Task: estimate the rev-vdW-DF2 result for IrGeSe in #4 (remark: doubtful).
Answer: hole mass (harmonic mean over directions) 0.691 m_e

Task: estimate the MS1 result for CuAsO₂ in #2.
Answer: hole mass (harmonic mean over directions) 1.035 m_e

Task: estimate the r2SCAN result for NiPtHf₂Si₂ in #160.
Answer: hole mass (harmonic mean over directions) 0.632 m_e, shear modulus (Hill average) 81.25 GPa, Young's modulus (Hill average) 209.9 GPa, elastic constant C11 276.2 GPa, elastic constant C12 117.6 GPa and elastic constant C13 107.3 GPa

Q: What does r²SCAN+D4 give for Ga2SiO5 in Cmcm?
A: The hole mass (harmonic mean over directions) is 1.501 m_e.

Q: What does PBEsol give for SrB₂SnS₆ in #2?
A: The hole mass (harmonic mean over directions) is 0.691 m_e.

Task: estimate the r²SCAN+rVV10 result for PtNi₃O₈ in #164 (remark: doubtful).
Answer: hole mass (harmonic mean over directions) 2.659 m_e

Q: What does rev-vdW-DF2 give for GaS (gallium monosulfide) in #12?
A: The hole mass (harmonic mean over directions) is 0.610 m_e.

Q: What does LDA give for Ba₃NF₃ in #11?
A: The hole mass (harmonic mean over directions) is 2.948 m_e.

Q: What does HSE06 give for W2Te3S in Cm?
A: The hole mass (harmonic mean over directions) is 1.203 m_e.

Task: estimate the r2SCAN result for Mg2Zn4Se2S3Te in Cm.
Answer: hole mass (harmonic mean over directions) 0.405 m_e and energy of mixing from Mg2Zn4Se5Te and Mg2Zn4S5Te in the Cm structure -2.229 meV/atom

Q: What does PBEsol give for ZnMgSi₂P₄ in #82?
A: The hole mass (harmonic mean over directions) is 0.305 m_e, the shear modulus (Hill average) is 41.74 GPa, the Young's modulus (Hill average) is 107.4 GPa, the elastic constant C11 is 125.9 GPa, the elastic constant C12 is 60.78 GPa and the elastic constant C13 is 67.39 GPa.

Task: estimate the r2SCAN result for Zn₂CdMg₂Se₅ in #44.
Answer: hole mass (harmonic mean over directions) 0.572 m_e

Task: estimate the LDA result for a 2D sheet of H₄NI in #129 (thickness of 2 layers).
Answer: hole mass (harmonic mean over directions) 3.652 m_e

Task: estimate the PBEsol result for Ti₂ScLiO₆ in #26 (remark: doubtful).
Answer: hole mass (harmonic mean over directions) 1.958 m_e

Task: estimate the LDA result for AlCoCl₆ in #5 (remark: doubtful).
Answer: hole mass (harmonic mean over directions) 3.957 m_e

Task: estimate the PBEsol result for TiWO5 in Cm.
Answer: hole mass (harmonic mean over directions) 2.242 m_e, shear modulus (Hill average) 53.37 GPa, Young's modulus (Hill average) 143.2 GPa, Poisson's ratio (Hill average) 0.341 and longitudinal speed of sound in a polycrystal 6.255 km/s